Calculated properties

| crystal | space group | case | method | result |
|---|---|---|---|---|
| Ni5PbAs | P4/mmm, tetragonal | in the Ni5GeAs lattice | OFR2 | electronic DOS in a window of about ±0.2 eV centered on the Fermi energy 0.577 states/eV per atom |
| Sc2ZrNiCu2Al3 | Amm2, orthorhombic | under biaxial strain of +1.5% in the (100) plane | HSE06 hybrid DFT | electronic DOS in a window of about ±0.2 eV centered on the Fermi energy 0.358 states/eV per atom; average in-plane stress (σ_xx + σ_yy)/2 (tensile > 0) 1.858 GPa |
| ZrV5Cr2 | I4/mmm, tetragonal | - | r²SCAN+rVV10 | electronic DOS in a window of about ±0.2 eV centered on the Fermi energy 1.542 states/eV per atom |
| Al | Im-3m | - | HSEsol | electronic DOS in a window of about ±0.2 eV centered on the Fermi energy 0.357 states/eV per atom; mean Fermi speed 18.49 10⁵ m/s |
| CuNi2AuIn2 | Cmmm, orthorhombic | uniaxial [001] strain of +3%, laterally clamped | DFT (PBEsol) | electronic DOS in a window of about ±0.2 eV centered on the Fermi energy 0.611 states/eV per atom; strain-induced change in total energy 8.260 meV atom⁻¹; uniaxial stress (tension positive) 5.350 GPa |
| GeH4 | Cmcm | - | rev-vdW-DF2 | electronic DOS in a window of about ±0.2 eV centered on the Fermi energy 0.144 states/eV per atom; energy relative to the P212121 phase 190.3 meV atom⁻¹ |
| MgCo2 | Fd-3m, cubic | ↑↑↓↓ spin order | WC | electronic DOS in a window of about ±0.2 eV centered on the Fermi energy 1.741 states/eV per atom; maximum local spin moment 0.536 Bohr magnetons; energy relative to the state initialized with parallel spins 92.88 meV per Co atom |
| α-MoB2 | P6/mmm | -3% biaxial strain in the (11-20) plane | r²SCAN+D3(BJ) | electronic DOS in a window of about ±0.2 eV centered on the Fermi energy 0.435 states/eV per atom; mean Fermi speed 7.197 10⁵ m/s; strain-induced change in total energy 33.83 meV atom⁻¹; average in-plane stress (σ_xx + σ_yy)/2 (tensile > 0) -21.54 GPa |